Q: What does r²SCAN give for ordered EuCd0.5Zn0.5 [Fm-3m]?
A: The calculated VBM–CBM gap is 0.00 eV.

Q: What does r²SCAN give for La5AsTe3 [P63/mcm]?
A: The volumetric mass density is 6.97 g/cm3, the atomisation energy per atom is 4.82 eV per atom and the total DOS at the Fermi energy is 0.651 per eV per atom.

Q: What does r2SCAN+U give for MnF3 [P3121]?
A: The E_f is -2.76 eV per atom.
In experiments on MnF3 (C2/c), the formation enthalpy is -1071.1 kJ/mol (298 K).

Task: estimate the r²SCAN result for BaAuIn [P63/mmc].
Answer: mean atomic volume 31.2 Å3/atom